{"compound": "NbTaLi₂O₆", "space_group": "C2", "method": "MACE-MPA-0 (machine-learned potential)", "Γ-point frequency of the computational cell's topmost phonon branch [cm^-1]": 724.6}
{"compound": "Zn3S2Se", "space_group": "R3m", "system": "(11-20) surface, 5.8 Å film", "method": "GGA-PBEsol", "mean NN distance [Å]": 2.290, "film thickness t from the outermost nuclear positions [Å]": 4.317, "separation of the closest pair of atoms [Å]": 2.237}
{"compound": "SbTaSe₄", "space_group": "Cm", "system": "isolated sheet, 1 monolayer", "method": "DFT-LDA", "density of states N(E) averaged over approximately E_F ± 0.2 eV [states/eV per atom]": 0.282}
{"compound": "AlGa₄Sb₅", "space_group": "R3m", "system": "(112̄0) facet, t_film = 8.7 Å", "method": "PBE0", "E_vac − E_CBM [eV]": 3.49}
{"compound": "Ru2PtNi2Al5", "space_group": "P4/mmm", "system": "(110) surface, 8.5 Å film", "method": "PET-OMat-S (machine-learned potential)", "surface energy [J m⁻²]": 1.62}
{"compound": "In", "system": "thin (001)-oriented layer, ca. 7 Å thick", "method": "r²SCAN", "density of states N(E) averaged over approximately E_F ± 0.2 eV [states/eV per atom]": 0.518}
{"compound": "W5Re2", "space_group": "C2/m", "method": "GGA-PBEsol", "separation of the closest pair of atoms [Å]": 2.661}
{"compound": "Sn₃SiGe₄", "space_group": "P3m1", "method": "SCAN", "density of states N(E) averaged over approximately E_F ± 0.4 eV [states/eV per atom]": 0.149}
{"compound": "Ga2AlPAs2", "space_group": "Imm2", "method": "GGA-PBEsol", "remark": "doubtful: it includes the strain energy of another functional's geometry", "ΔH_f [eV/atom]": -0.37}
{"compound": "ZnK₄P₂", "space_group": "R3̄m", "method": "MACE-MPA-0 (machine-learned potential)", "ΔH_f [eV/atom]": -0.41}
{"compound": "enargite-type Cu₃PS₄", "system": "neutral H interstitial, 32 atoms per supercell", "method": "PBE+D3(BJ)", "remark": "doubtful", "total spin moment m_s of the cell [μB]": 0.406, "largest on-site spin moment [μB]": 0.064}
{"compound": "CaCu₂O₂", "space_group": "I4₁/amd", "system": "N incorporated on the O sublattice, doped with 25% nitrogen", "method": "WC", "remark": "doubtful: the moment doesn't fit the electron count, so bands are partly filled on this k-mesh", "total spin moment m_s of the cell [μB]": 0.869, "largest on-site spin moment [μB]": 0.147}